DFT results

- α-cristobalite SiO2(101) with 4.9 Q³ silanols/nm², surface O atom (bonded to H and Si, and to Ga of the adsorbate; donating an H bond to O; 0.1 Å below the adsorbate-free surface's top heavy atom) beside the adsorbed product of the step O-H* + GaMe3 → O-GaMe2* + CH4, coverage 0.61 per nm²: r²SCAN+rVV10 (remark: the product may have lower forms) bond length O-H 0.97 Å, bond length O-Si 1.66 Å, bond length O-Ga (to the adsorbate) 2.23 Å, hydrogen-bond length from H to its acceptor (donated to O) 2.25 Å